- Nb on Mo's site beside O on S's site in free-standing monolayer 2H-MoS2: HSE stable charge state at midgap Fermi level -1 e, largest stable q (signed) 0.00 e, minimum stable charge state -1 e
- vanadium on W's site in free-standing monolayer 2H-WSe2: dielectric-dependent range-separated hybrid r²SCAN stable charge state at midgap Fermi level -1 e, largest stable q (signed) 1 e, minimum stable charge state -1 e
- a vacancy of S in free-standing monolayer WS2 (2H) under 2% biaxial tension: dielectric-dependent range-separated hybrid r²SCAN stable charge state at midgap Fermi level 0.00 e, largest stable q (signed) 0.00 e, minimum stable charge state -1 e